First-principles data

non-crystalline InGaZnO₄, O atom (bonded to 1 In, 1 Ga and 2 Zn; 2.72 Å from the defect) at interstitial H (charge -1; as a hydroxyl; nearest metals Zn at 2.3 Å, Zn at 2.5 Å, Zn at 2.6 Å, In at 2.7 Å and Ga at 3.3 Å); r2SCAN (remark: not checked against measurements; a learned potential made the glass; it may ionize in a larger cell; metals trap two of the electrons, and in HSE06 such forms are almost never as stable as charge +1; without the cell's charged background, about 0.2 eV higher per unit of positive charge; with the core hole its sign may differ); initial-state O 1s binding-energy shift (relative to its element's mean in the defect-free film): 0.13 eV; initial-state O 1s binding-energy shift (relative to the same atom without the defect): 0.30 eV